{"formula": "ZnRu5Nb4(101) surface", "sg": "P4/mmm", "case": "12.3 Å thick film", "xc": "DFT-LDA", "work function [eV]": 3.73}
{"formula": "V3S4(110) surface", "sg": "C2/m", "case": "12.2 Å thick film", "xc": "r2SCAN meta-GGA", "remark": "not the ground state; doubtful", "work function [eV]": 4.96}
{"formula": "Fe2Mg(10-10) surface", "sg": "P63/mmc", "case": "4.1 Å thick film", "xc": "HSE06 hybrid DFT", "work function [eV]": 3.63}
{"formula": "AgCa2", "case": "(10-10)-oriented slab, ≈7-Å-thick layer", "xc": "HSE06 hybrid DFT", "work function [eV]": 2.77}